Computed values

| Crystal | Space group | Case | Theory | Remark | Hole mass (harmonic mean over directions) [m_e] |
|---|---|---|---|---|---|
| Ge2H12B2N2 | P21/c | at 3 GPa | DFT (LDA) | - | 1.384 |
| SrMoTeO6 | P312, no. 149 | on the lattice of SrMnTeO6 | DFT-HSE06 | doubtful | 3.218 |
| C20H28Se4 | P-1, no. 2 | on the lattice of C20H28S4 | r²SCAN+D3(BJ) | doubtful: the cell isn't fully relaxed | 1.203 |
| ZrPt2Se6 (zirconium platinum selenide) | C2/m, no. 12 | +1.2% biaxial strain in the (001) plane | TM | - | 0.524 |